MnAl8B18 (R-3m) (double counting: fixed, bands: r2scan, kelvin: 600) was studied in r²SCAN+DMFT at 600 K with a fixed double counting, paramagnetic, where its paramagnet's gap by DMFT equals 0.0 eV, its lasting local moment by DMFT equals 1.68 μB and its instantaneous local moment by DMFT equals 2.36 μB.
As measured, Pd5Te (phase not stated) has a band gap of 0 eV (a metal, no gap). Within PBEsol+DMFT at 600 K with a fixed double counting, paramagnetic, monoclinic Pd$_{5}$Te (#12) is found to have a paramagnet's gap by DMFT of 0.0 eV, a mass enhancement by DMFT of 1.07, an electronic heat capacity coefficient γ by DMFT, per formula unit of 7.2 mJ/(mol K²), a largest instantaneous local moment along one axis by DMFT of 0.66 μB and a paramagnet's largest lasting local moment along one axis by DMFT of 0.03 μB.
Within PBEsol+DMFT at 600 K with a fixed double counting, paramagnetic, orthorhombic V$_{2}$Mn$_{4}$Si$_{5}$ (#72) (double counting: fixed, kelvin: 600) is found to have a paramagnet's gap by DMFT of 0.0 eV, a mass enhancement by DMFT of 1.90, an electronic heat capacity coefficient γ by DMFT, per formula unit of 69.3 mJ/(mol K²), a paramagnet's largest lasting local moment along one axis by DMFT of 0.98 μB and a largest instantaneous local moment along one axis by DMFT of 2.12 μB.
rhombohedral Sc$_{2}$MoFe$_{3}$ (#166) (double counting: fixed, bands: r2scan, kelvin: 600) was studied in r²SCAN+DMFT at 600 K with a fixed double counting, paramagnetic, where its paramagnet's gap by DMFT equals 0.0 eV, its paramagnet's largest lasting local moment along one axis by DMFT equals 0.70 μB and its largest instantaneous local moment along one axis by DMFT equals 1.91 μB.
orthorhombic Mn$_{2}$Hf$_{3}$MoN$_{3}$ (#67) (double counting: following, bands: pbesol, kelvin: 600) was studied in PBEsol+DMFT at 600 K, paramagnetic, where its paramagnet's gap by DMFT equals 0.0 eV, its mass enhancement by DMFT equals 3.06, its electronic heat capacity coefficient γ by DMFT, per formula unit equals 33.6 mJ/(mol K²), its lasting local moment by DMFT equals 1.82 μB and its instantaneous local moment by DMFT equals 2.71 μB.
orthorhombic Sc$_{3}$CoAs$_{2}$ (#62) was studied in PBEsol+DMFT at 600 K with a fixed double counting, paramagnetic, where its paramagnet's gap by DMFT equals 0.0 eV, its mass enhancement by DMFT equals 1.07, its electronic heat capacity coefficient γ by DMFT, per formula unit equals 6.2 mJ/(mol K²), its largest instantaneous local moment along one axis by DMFT equals 1.38 μB and its paramagnet's largest lasting local moment along one axis by DMFT equals 0.08 μB.
Within r²SCAN+DMFT at 600 K with a fixed double counting, paramagnetic, LaMn2SiC (Cmcm) (double counting: fixed, bands: r2scan, kelvin: 600) is found to have a paramagnet's gap by DMFT of 0.0 eV and a lasting local moment by DMFT of 1.42 μB.
Mn2Fe2AlB4 (Immm) (double counting: fixed, bands: r2scan, kelvin: 600) was studied in r²SCAN+DMFT at 600 K with a fixed double counting, paramagnetic, where its paramagnet's gap by DMFT equals 0.0 eV, its paramagnet's largest lasting local moment along one axis by DMFT equals 0.82 μB and its largest instantaneous local moment along one axis by DMFT equals 2.01 μB.
Within PBEsol+DMFT at 600 K with a fixed double counting, paramagnetic, orthorhombic TiRhBi$_{3}$ (#65) (double counting: fixed, kelvin: 600) is found to have a paramagnet's gap by DMFT of 0.0 eV, a mass enhancement by DMFT of 1.20, an electronic heat capacity coefficient γ by DMFT, per formula unit of 10.9 mJ/(mol K²), a paramagnet's largest lasting local moment along one axis by DMFT of 0.40 μB and a largest instantaneous local moment along one axis by DMFT of 1.64 μB.
hexagonal Ti$_{3}$Cr$_{3}$GaGe$_{2}$ (#189) (double counting: fixed, bands: pbesol, kelvin: 600) was studied in PBEsol+DMFT at 600 K with a fixed double counting, paramagnetic, where its paramagnet's gap by DMFT equals 0.0 eV, its mass enhancement by DMFT equals 2.76, its electronic heat capacity coefficient γ by DMFT, per formula unit equals 116.6 mJ/(mol K²), its lasting local moment by DMFT equals 1.73 μB and its instantaneous local moment by DMFT equals 2.65 μB.
Within PBEsol+DMFT at 600 K with a fixed double counting, paramagnetic, Hf4Mo3Mn5 (P-6m2) (double counting: fixed, kelvin: 600) is found to have a paramagnet's gap by DMFT of 0.0 eV, a mass enhancement by DMFT of 2.70, an electronic heat capacity coefficient γ by DMFT, per formula unit of 141.1 mJ/(mol K²), a lasting local moment by DMFT of 1.70 μB and an instantaneous local moment by DMFT of 2.65 μB.
Within r²SCAN+DMFT at 600 K with a fixed double counting, paramagnetic, orthorhombic La$_{2}$FeSn$_{4}$ (#38) (double counting: fixed, bands: r2scan, kelvin: 600) is found to have a paramagnet's gap by DMFT of 0.0 eV, a paramagnet's largest lasting local moment along one axis by DMFT of 1.57 μB and a largest instantaneous local moment along one axis by DMFT of 2.20 μB.
Within r²SCAN+DMFT at 600 K with a fixed double counting, paramagnetic, FeNi3Ge4 (R3) (double counting: fixed, bands: r2scan, kelvin: 600) is found to have a paramagnet's gap by DMFT of 0.0 eV, a mass enhancement by DMFT of 1.35, an electronic heat capacity coefficient γ by DMFT, per formula unit of 15.0 mJ/(mol K²), a paramagnet's largest lasting local moment along one axis by DMFT of 0.41 μB and a largest instantaneous local moment along one axis by DMFT of 1.78 μB.
Within r²SCAN+DMFT at 600 K with a fixed double counting, paramagnetic, Ni3Pt4 (I4/mmm) (double counting: fixed, bands: r2scan, kelvin: 600) is found to have a paramagnet's gap by DMFT of 0.0 eV, a paramagnet's largest lasting local moment along one axis by DMFT of 0.32 μB and a largest instantaneous local moment along one axis by DMFT of 1.06 μB.
trigonal Co$_{15}$Ni$_{2}$Pd (#162) was studied in r²SCAN+DMFT at 600 K with a fixed double counting, paramagnetic, where its paramagnet's gap by DMFT equals 0.0 eV, its largest instantaneous local moment along one axis by DMFT equals 1.65 μB and its paramagnet's largest lasting local moment along one axis by DMFT equals 1.00 μB.
Within PBEsol+DMFT at 600 K, paramagnetic, tetragonal LiTi$_{2}$VN$_{4}$ (#119) (double counting: following, bands: pbesol, kelvin: 600) is found to have a paramagnet's gap by DMFT of 0.0 eV.